r²SCAN+rVV10 gives HfCl4 adsorbed on a full inhibitor layer of pentanenitrile (bound by BuCN → C5H8N* + ½ H2; 2.7 per nm²), less one molecule per cell, on bare W(110) slab (supercell area of 1.48 nm²) a shortest distance from the molecule's Cl to the surface's W of 2.53 Å, a shortest distance from the molecule's Hf to the surface's W of 2.84 Å, a height of the precursor's Hf above the undisturbed layer's top heavy atom of -0.7 Å and a net Bader charge of the adsorbed molecule of -0.73 e.